Simulation summary

## Nb4CAs3 (P63/mmc), spin-orbit: if heavy
r2SCAN with the coupling to phonons results
Sommerfeld constant from r2SCAN with any spin-orbit coupling correction included: 5.51 mJ/(mol K²)